* Al(CH3CH(CH2)CH3)(EtCp) adsorbed on Al-terminated Ni2Al3(10-11): rev-vdW-DF2 (remark: an adsorbate's ring lies on the surface, and has nearly left its metal) d$_{min}$(Al_ads-Al_surf) 2.58 Å, shortest C-Al distance (adsorbate C, surface Al) 2.04 Å, maximum Al–C bond distance in the adsorbate 2.12 Å, max. C-C bond length (adsorbate) 1.56 Å
* interstitial-type O defect near the boundary of non-crystalline HfO$_2$ on non-crystalline SiO$_2$, amorphous HfO$_2$ layer, 3.4 Å away from interface 2, bonded to 2 oxygen when the charge is +2 and to 4 hafnium when it is -2: HISS (remark: one site in one model; shallow levels aren't counted; includes a wider rearrangement of the stack; the defect moves or rebonds away from this site; its depth differs with its charge) most stable defect charge state with the Fermi energy at the amorphous HfO$_2$ valence-band edge 2 e, stable charge state at the CBM of amorphous HfO$_2$ -2 e
* Si-on-Hf substitutional defect near the amorphous HfO$_2$/amorphous InGaZn$_4$O$_7$ heterointerface, site in the amorphous HfO$_2$ film, 1.0 Å off interface 1, CN = 7 (O): TASK (remark: one site in one model; shallow levels aren't counted; includes a wider rearrangement of the stack) charge state stable throughout the band gap of amorphous InGaZn$_4$O$_7$ 0.00 e
* amorphous In-Ga-Zn oxide (In:Ga:Zn = 1:4:1), Ga atom (neighbours O at 1.83, 1.85, 1.87 and 1.91 Å; nearest metal Ga at 3.19 Å; 2.42 Å from the defect) at interstitial H (charge +1; as a hydroxyl; nearest metals Ga at 2.3 Å, Zn at 2.3 Å, Ga at 2.4 Å, Ga at 2.5 Å and In at 2.8 Å): HSE06 ΔSCF on r2SCAN geometries (remark: not checked against measurements; a learned potential made the glass; without the cell's charged background, about 0.2 eV higher per unit of positive charge) gallium 2p core-level binding energy minus its mean value in the film without defects 0.55 eV
* RhAl in Pm-3m, free-standing 5.05 nm thick (110) film, 24 atomic layers, 300 K, current along [1-10]: r2SCAN (remark: not checked against measurements) conductance per unit width in the ballistic limit 24.1 G₀/nm, ballistic conductance normalised to cross-sectional area 0.370 ×10¹⁵ S/m², specific ballistic conductance (G/A) divided by its bulk value 0.900, ratio of electrical conductivity to that of the bulk for a common constant relaxation time 0.781
* low-density amorphous InGaZnO$_4$ (5.24 g/cm³), Zn atom (bonded to 4 O; 3.09 Å from the defect) at interstitial H (charge +1; as a hydroxyl; nearest metals Zn at 2.5 Å, In at 2.7 Å, Zn at 3.0 Å, Zn at 3.1 Å and Ga at 3.4 Å): HSE06 on r2SCAN geometries (remark: such values missed their lab check; a learned potential made the glass; includes a lasting rearrangement of the glass) zinc-67 quadrupolar coupling C_Q 25.5 MHz
* Si0.5Ge0.5(100)-(2×1), with one Cl on each dimer atom, etch step Cl2(g) → Cl (held as an anion, near the surface but with no covalent bond to it) + Cl (on the site's own Ge and its neighbour Si), with the surface's Ge-Si (the named bond) parted (the first reaction of Cl2 near the Ge-Si dimer bond of (*Si)2(*SiCl)GeCl), near the site: one Si atom starts bonded to Cl at 2.04, Ge at 2.38, Ge at 2.39, Ge at 2.46 Å, 1.22 nm² cell: rev-vdW-DF2//r2SCAN+rVV10 (remark: r2SCAN+rVV10 missed its lab check on barriers; another bond may react more easily; one random arrangement of the alloy) activation energy from the adsorbed state 0.45 eV, apparent activation barrier relative to the separated reactants 0.26 eV, reverse reaction barrier 0.51 eV, overall activation energy, taken as the largest climb from any state to a later one 0.45 eV
* rearranged form of bare β-Si3N4(0001), one impact of a neutral 25 eV Ar atom, incident along the normal, on a line that passes 0.67 Å from N 0.5 Å below the top and 1.64 Å from Si 0.9 Å below the top, slab at 0 K, at the moment of the greatest force on the projectile: r2SCAN+rVV10 on r2SCAN geometries (remark: not checked against measurements; one trajectory, not a mean) E$_{pot}$ − E$_{pot}$(slab at rest, projectile at ∞) 8.74 eV
* tetragonal RuO$_2$ in P4$_2$/mnm, carbon interstitial, in equilibrium with CH$_4$ and H$_2$ at 1 bar each, compound phases excluded: r2SCAN+rVV10 on rescaled r2SCAN geometries (remark: not checked against measurements; run without spin, though r2SCAN would give the crystal moments) log₁₀ c$_{eq}$ (dissolved C atoms per host atom, T = 100 °C) -42.6, log₁₀ c$_{eq}$ (dissolved C atoms per host atom, T = 400 °C) -21.3, log₁₀ c$_{eq}$ (dissolved C atoms per host atom, T = 800 °C) -11.3
* [SiO$_2$(C$_9$H$_6$NO)(OH)]2− in water, tetrahedral, singlet, ligand bound by 1 phenolic O; ligand, in any protonation state: 8-hydroxyquinolinate: ωB97M-V/SMD//B3LYP-D4 with no outer waters E(HOMO) -7.781 eV, LUMO eigenvalue (state may have diffuse character) 0.560 eV, solvation energy from a continuum solvent model -948.5 kJ/mol, total dipole moment (COM origin) 29.32 D
* a-GaZnO (Ga:Zn = 5:1), O atom (neighbours Ga at 1.84 Å (which has 4 O), Ga at 1.95 Å (4 O), Ga at 2.09 Å (4 O); 1.99 Å from the defect) at an O vacancy (charge +2; the missing O was bonded to 3 Ga; nearest metals Ga at 1.7 Å, Ga at 2.4 Å, Ga at 2.7 Å, Ga at 2.9 Å and Ga at 3.2 Å): r2SCAN with a full core hole (remark: such values missed their lab check; a learned potential made the glass) O K-edge absorption onset shift relative to the same atom without the defect -0.12 eV, change in oxygen K-edge X-ray absorption centroid energy from that of the same atom without the defect -0.55 eV
* clean Ge(001)-(2×1) apart from the reaction site, reaction SiH2Cl* → SiH2* + Cl* (decomposition of an adsorbed fragment; the group's Cl moves to a surface Ge atom that is three or more bonds from its site, and its Si atom bonds to a surface Ge atom that is two bonds from its site) at the two atoms of one dimer (Ge-SiH2Cl and Sn-Cl), 2.56 nm² supercell: transition-state theory on rev-vdW-DF2//r2SCAN+rVV10 (remark: r2SCAN+rVV10 missed its lab check on barriers; a higher saddle may lie on the way; a lower path may exist; a state with two lone dangling bonds may have a lower, spin-polarized form; other bonds change too; the reference surface relaxed to a lower form) log₁₀ of the first-order rate constant for barrier crossing at 300 °C, in s⁻¹ 2.7
* rutile (TiO$_2$), substitutional nickel on the titanium site, charge +1, spin 1/2, about C1 symmetry, nucleus: Ti with 6 O at 1.80 to 2.19 Å, 2.19 Å from the atom with the most spin: HSE06 (remark: hardly checked against measurements for such a metal; this charge is never the stable one; the ground state is unsure) ⁴⁷Ti Fermi contact term a$_{iso}$ 2.51 MHz, A$_{dip}$(⁴⁷Ti) (A∥ = A$_{iso}$ + 2A_dip) 0.15 MHz
* a-InZnO (In:Zn = 5:1), In atom (neighbours O at 2.03, 2.12 and 2.19 Å; H at 1.78 Å; nearest metal Zn at 3.30 Å; 1.78 Å from the defect) at an O vacancy holding one H (charge +1; as H on metal; the missing O was bonded to 4 In; nearest metals In at 2.0 Å, In at 2.4 Å, In at 2.5 Å, In at 2.7 Å and Zn at 3.1 Å): r2SCAN (remark: not checked against measurements; a learned potential made the glass; without the cell's charged background, about 0.2 eV higher per unit of positive charge; with the core hole its sign may differ) ΔE$_B$(In 1s, initial state) with respect to the pristine-film In average 0.66 eV, initial-state ΔBE(In 1s) vs. the same atom without the defect 0.31 eV
* gas-phase abstraction reaction of F atoms with SiH$_2$I$_2$ to give SiHI$_2$ and HF: ωB97X-D3(BJ) length of the new fluorine–hydrogen bond in the second reaction product 0.93 Å, second-product Mayer bond order for the newly created F–H bond 0.97, charge on the fluorine centre in the second product by Hirshfeld partitioning -0.22 e
* hydroxylated α-cristobalite SiO$_2$(101) (single silanols, 4.9 OH/nm²), band of the Si-O stretch of O bonded to Hf and Si (mixed with the bend of OH bonded to Hf and Si; one mode per cell) at the reacting site after the step O-HfCl3* + Me2NNH2 → O-HfCl2(NHNMe2)* + HCl (earlier: HfCl4 binds at O-H and loses Cl as HCl), 1.6 nm² surface cell: PBEsol (remark: not checked against measurements; the product may have lower forms; rough, from few k-points) IR intensity per cell summed over both in-plane directions 130 km/mol